Calculated properties

RbPbAs [P63mc, hexagonal], Au(Pb) defect, 1/8 substitution / GGA-PBEsol (remark: doubtful: the moment doesn't fit the electron count, so bands are partly filled on this k-mesh) / net spin magnetisation per cell: 0.553 μB / maximum local spin moment: 0.076 μB
ZrS3 [P21/m], Ag substituting for Zr, 12.5% Ag / rev-vdW-DF2 / net spin magnetisation per cell: 0.904 μB / maximum local spin moment: 0.117 μB
stannite Cu2ZnGeS4, Co(Zn) defect, 1/4 substitution / GGA-PBEsol / net spin magnetisation per cell: 3 μB / maximum local spin moment: 1.937 μB
Ruddlesden-Popper Sr2TiO4 [I4/mmm, tetragonal], Y(Sr) defect, 1/10 substitution / rMS-RPBEl (remark: doubtful) / net spin magnetisation per cell: 0.111 μB / maximum local spin moment: 0.022 μB
InGa3Te3Se [P3m1, trigonal], Hg(Ga) defect (site 1 of 3), 1/12 substitution / LAK (remark: doubtful: the moment doesn't fit the electron count, so bands are partly filled on this k-mesh) / net spin magnetisation per cell: 0.555 μB / maximum local spin moment: 0.031 μB
InNH5OF4 [P-1, triclinic], V(H)⁰ defect (site 2 of 5), supercell of 24 atoms / DFT-LDA / net spin magnetisation per cell: 1 μB / maximum local spin moment: 0.723 μB
antiferrodistortive SrTiO3, Ag(Ti) defect, 1/8 substitution / optB86b-vdW (remark: doubtful) / net spin magnetisation per cell: 0.095 μB / maximum local spin moment: 0.031 μB
Li3LuBr6 [C2, monoclinic], V(Lu)⁰ defect, supercell of 50 atoms / GGA-PBEsol / net spin magnetisation per cell: 1 μB / maximum local spin moment: 0.199 μB
Co4Ga3Ge [R3, rhombohedral], Si(Ge) defect, 1/4 substitution / GGA-PBEsol (remark: doubtful: two programs disagree under PBEsol) / net spin magnetisation per cell: 6.597 μB
elpasolite-type K2LiFeF6 [Fm-3m], neutral Fe vacancy, 40-atom cell / TASK / net spin magnetisation per cell: 12 μB / maximum local spin moment: 3.719 μB
CN [Pnnm, orthorhombic], Se(N) defect, 1/32 substitution / MN15-L / net spin magnetisation per cell: 1 μB / maximum local spin moment: 0.398 μB
Al2PAs [P3m1, trigonal], Si(Al) defect (site 5 of 8), 1/32 substitution / DFT-LDA (remark: doubtful: the moment doesn't fit the electron count, so bands are partly filled on this k-mesh) / net spin magnetisation per cell: 0.551 μB / maximum local spin moment: 0.062 μB
BaCu3O4 [Cmmm, orthorhombic], In(Cu) defect (site 2 of 2), 1/12 substitution / BEEF-vdW (remark: doubtful: the moment doesn't fit the electron count, so bands are partly filled on this k-mesh) / net spin magnetisation per cell: 3.381 μB / maximum local spin moment: 0.413 μB
Mg2C3 [Pnnm], Zn substituting for C (2-fold site), 1 in 24 / GGA-PBEsol (remark: doubtful: the moment doesn't fit the electron count, so bands are partly filled on this k-mesh) / net spin magnetisation per cell: 1.766 μB / maximum local spin moment: 0.210 μB
La2Te3MoO12 [Pnma, orthorhombic], Sb(Te) defect (6-fold site), 1/12 substitution / PBEsol+SOC / net spin magnetisation per cell: 0.999 μB / largest orbital moment magnitude on any atom: 0.005 μB
La2STe2 [Cmc21, orthorhombic], Bi(Te) defect (10-fold site), 1/12 substitution / TM / net spin magnetisation per cell: 1 μB / maximum local spin moment: 0.282 μB